Calculated properties

SevenNet-0 (machine-learned potential) predicts that ordered Mg0.5Zn0.5Br2 (space group Cmmm, no. 65) has a softest optical mode frequency at q = 0 (negative if unstable) of -78.40 cm-1.

B3LYP predicts that AsCCsLuSc (space group P42mc, no. 105) (remark: doubtful: it includes the strain energy of another functional's geometry) has a relative energy E_rel (reference: P4mm ordering) of 0.496 meV per atom.

DFT-LDA gives AgK5S3 (space group P-62m, no. 189) (remark: without LO-TO splitting) a highest Γ-point phonon frequency of 272 cm-1.

PET-OMat-S (machine-learned potential) gives Co2Ni2GeSi3 (space group Pm) an atomic volume of 12.3 A^3/atom.

PET-OMat-S (machine-learned potential) predicts that Al7Co (space group P-6m2, no. 187) has a formation enthalpy of -0.05 eV/atom.

DFT-LDA predicts that BaAl4 (space group I4/mmm) (+4.5% biaxial strain in the (001) plane, other dimensions held) has a softest optical mode frequency at q = 0 (negative if unstable) of 64.84 cm-1.

DFT-LDA gives Ge2MgSe5Sn (space group P3m1, no. 156) a formation enthalpy of -0.43 eV/atom.

DFT (PBEsol) gives IrMn (space group C2/m, no. 12) (biaxially strained by +1.5% in the (001) plane) a density of states within about 0.4 eV of the Fermi energy of 0.888 states/eV per atom, a highest spin magnetic moment among all atomic sites of 2.782 μB, an energy relative to the unstrained structure of 7.413 meV per atom and an average in-plane stress (tensile positive) of 6.430 GPa.